With DFT-HSE06, we obtain for KBS2 (space group No. 167) a calculated Eg (direct) of 3.76 eV.
Calculations on MnSn(0001) surface (space group No. 191) with DFT-r2SCAN yield a surface formation energy of 0.85 J/m^2.